DFT results

formula & symmetry & case & theory & ΔEf [eV per atom] \\
\hline
PO2 & #146 & spin polarisation off & HSE06 & -1.86 \\